1. In6AlP2As5 (Cm), neutral In vacancy (site 3 of 6), 42-atom cell: r2SCAN mean outward shift of the defect site's first shell of neighbours -0.304 Å, largest shift of a host atom 0.329 Å
2. Zn2TiO4 (P4322), As substituting for Zn (6-fold site), 1 in 8: HSE06 (remark: doubtful: the cell isn't fully relaxed) computed widest gap near the Fermi level 1.620 eV, computed gap between filled and empty levels 1.620 eV, net spin moment of the cell 1 μB, largest spin moment on one atom 0.692 μB [experiment: undoped Zn2TiO4 (cubic inverse spinel, Fd-3m): optical gap = 3.44 eV (direct Tauc plot, phase assigned within multiphase powder, diffuse reflectance Tauc plot)]
3. CSi3 (P-3m1), neutral Si vacancy (V_Si) (next to 4 Si), 32-atom cell: GFN1-xTB (tight binding) density of states within about 0.4 eV of the Fermi level 0.233 states/eV per atom
4. ordered Ba0.5Sr0.5Te (R3m), (11-20)-oriented surface, 9.4 Å film: HSE06 electron affinity 2.07 eV
5. Cu2MnRh5 (I4/mmm), neutral Mn vacancy (V_Mn), 32-atom cell, from the pure elements: HSE06 (remark: doubtful: it includes the strain energy of another functional's geometry) formation energy 3.13 eV
6. Cd9Se3Te5S (P3), far pair: HSE06 shortest distance between the two S atoms 8.339 Å
7. Pd4Pt5 (Immm), (010)-oriented surface, 16.5 Å film: PBEsol surface energy 2.29 J/m²
8. Cu4Si (I4/m), (110)-oriented surface, 11.9 Å film: rev-vdW-DF2 work function 4.43 eV
9. PdSi3Sr (I4mm): optPBE-vdW (remark: doubtful: it includes the strain energy of another functional's geometry) formation energy -0.48 eV per atom
10. Ca2CoN2Ni (P42/mnm), O at the N position (O_N), 1 in 8: PBEsol density of states within about 0.4 eV of the Fermi level 0.489 states/eV per atom, spin polarisation near the Fermi level -0.90 %, net spin moment of the cell 3.404 μB, largest spin moment on one atom 1.102 μB
11. Br4F2OsRb2 (C2/m), Ta at the Os position (Ta_Os), 1 in 4: CAM-B3LYP (remark: doubtful) computed widest gap near the Fermi level 4.220 eV
12. Al6Cu2NiPt (P3m1): OFR2 (remark: doubtful) density of states within about 0.4 eV of the Fermi level 0.198 states/eV per atom
13. Al5Co2Hf (I4/mmm): PBEsol elastic constant C33 218.1 GPa, elastic constant C44 104.7 GPa, Poisson's ratio (Hill average) 0.215, longitudinal speed of sound in a polycrystal 6.431 km/s, transverse speed of sound in a polycrystal 3.875 km/s, elastic Debye temperature 528.5 K
14. Br2O4Pb2SnTe (Amm2): PBEsol transverse speed of sound in a polycrystal 1.822 km/s, elastic Debye temperature 224.3 K
15. Ag2CaZn2 (I4/mmm), neutral Ca vacancy (V_Ca), 25-atom cell, from the pure elements: r²SCAN+D3(BJ)-ATM formation energy 3.00 eV
16. C2OTi6 (P42/mnm), (001)-oriented surface, 18.3 Å film: HSEsol computed band gap 0.00 eV
17. FeGa5 (I4/mcm), Mn at the Fe position (Mn_Fe), 1 in 8: r2SCAN lattice constant a 6.348 Å, lattice constant c 9.542 Å, mean distance from the doped site to its 10 nearest neighbours 2.580 Å, change in volume per atom 0.387 %
18. Al2MgPdPt2Zr3 (Amm2), (010)-oriented surface, 12.4 Å film: LDA work function 3.74 eV
19. CaSn2Te3 (P-3m1): OFR2 mean electron effective mass 0.18 electron masses
20. BMg2 (P-3m1), (11-20)-oriented surface, 6.3 Å film: r2SCAN density of states within about 0.2 eV of the Fermi level 0.356 states/eV per atom
21. Mg2Ru2Sn (P4/mbm): r²SCAN+SOC density of states within about 0.2 eV of the Fermi level 0.826 states/eV per atom
22. Hf2Ge (I4/mcm), Sc substituting for Hf, 1 in 16: r²SCAN+SOC (remark: doubtful: it includes the strain energy of another functional's geometry) substitution energy 0.23 eV
23. Pt2Cu13 (P-1): PBEsol elastic Debye temperature 330.1 K
24. cesium metavanadate (CsVO3) (Pbcm), (010)-oriented surface, 6.1 Å film: r2SCAN computed smallest direct gap 3.429 eV